sphalerite-type GaN with Be and Sn occupying 25% and 25% of the cation sublattice, respectively (zero pressure, one Ga<sub>24</sub>Be<sub>12</sub>Sn<sub>12</sub>N<sub>48</sub> SQS) was studied in HSE06 on r2SCAN+rVV10 geometries (remark: not checked against measurements), where its ΔE<sub>VBM</sub> with respect to the wurtzite phase (aligned at anion sites) equals -0.12 eV and its conduction-band offset relative to the wurtzite phase, aligned at the anions equals -0.12 eV. zincblende Al<sub>0.75</sub>Sc<sub>0.25</sub>N containing substitutional Si (2.08 at.%, cation basis) and C (2.08 at.%, anion basis) (zero pressure, one Al<sub>35</sub>Sc<sub>12</sub>SiCN<sub>47</sub> SQS) was studied in HSE06 on r2SCAN+rVV10 geometries (remark: not checked against measurements), where its ΔE<sub>VBM</sub> with respect to the wurtzite phase (aligned at anion sites) equals 0.00 eV and its conduction-band offset relative to the wurtzite phase, aligned at the anions equals -0.75 eV.